1. monoclinic CsRbHOCl (Cm, monoclinic), neutral point defect V_Cl, 30 atoms per supercell: HSEsol calculated largest energy gap near the Fermi level 3.256 eV, calculated gap between the highest occupied and lowest unoccupied levels 0.438 eV, M_tot per cell 0.999 μB, largest on-site spin moment 0.012 μB
2. Sb2AsS2 (C2/m): HSE12s calculated largest energy gap near the Fermi level 0.570 eV, calculated gap between the highest occupied and lowest unoccupied levels 0.570 eV